Calculated properties

With DFT-PBE, we obtain for Pd2LiBi in Fm-3m a density of states within about 0.4 eV of the Fermi energy of 0.436 states/eV per atom.